Simulation summary

MoO2Cl2 adsorbed on fluorinated rutile GeO2(110), with 5.6 terminal F and 5.6 bridging F per nm², coverage 0.93 per nm², intact
functional: rev-vdW-DF2//r²SCAN+rVV10
remark: not checked against measurements; depends on the slab's thickness; at best metastable, as a reacted form is lower in r2SCAN+rVV10
adsorption energy (negative if bound): -0.36 eV

SiH3CH3 adsorbed on Si-terminated Mo3Si(110) precovered with 8.9 Si per nm², 1.35 nm² cell
functional: optB88-vdW//rev-vdW-DF2
remark: the same calculation in rev-vdW-DF2 missed its lab check on clean surfaces
adsorption energy (negative if bound): -0.47 eV

NF3/(2×1)-O/W(110) with half a monolayer of threefold-site O, adsorbed as the whole molecule, 0.88 per square nanometre
functional: vdW-DF2
remark: not checked against measurements; at best metastable, as a reacted form is lower in r2SCAN+rVV10
adsorption energy (negative if bound): -0.19 eV

SiF4 adsorbate on RuSi(110) in the CsCl structure, terminated by both Ru and Si, carrying 12.3 preadsorbed F per nm², cell cross-section 0.97 nm^2
functional: rev-vdW-DF2
remark: this method missed its lab check on clean surfaces; the surface itself rearranges; the layer rearranges into a lower form than its reference; an adsorbed state may be short-lived; the layer has a lower arrangement that the search missed; may include a further rebuilding of the surface
adsorption energy (negative if bound): -0.36 eV
change in adsorption energy from the clean surface (positive if weaker): -0.16 eV

InMe3 adsorbed on bare monoclinic ZrO2(001), coverage 0.93 per nm², intact
functional: r²SCAN+rVV10
remark: not checked against measurements; the surface is metastable, as it has a lower form
adsorption energy (negative if bound): -1.56 eV

HCOOH adsorbed on Mo(321) with a precoverage of 3.6 N(CH3)2 nm⁻², cell cross-section 1.11 nm^2
functional: r²SCAN+rVV10//rev-vdW-DF2
remark: the same calculation in rev-vdW-DF2 missed its lab check on clean surfaces
adsorption energy (negative if bound): -1.78 eV
change in adsorption energy from the clean surface (positive if weaker): 0.27 eV

atomically adsorbed iodine on Ta-covered TaSi2(10-12) (Si-terminated, initial Ta coverage 17.7 per nm²), cell cross-section 1.53 nm^2
functional: r²SCAN+rVV10//rev-vdW-DF2
remark: the same calculation in rev-vdW-DF2 missed its lab check on clean surfaces; the surface itself rearranges; the layer has a lower arrangement that the search missed
adsorption energy (negative if bound): -4.49 eV

MoCl5 on clean Cu(100), adsorbed as the whole molecule, 0.99 per square nanometre
functional: rev-vdW-DF2
remark: the same calculation in r2SCAN+rVV10 missed its lab check
adsorption energy (negative if bound): -3.24 eV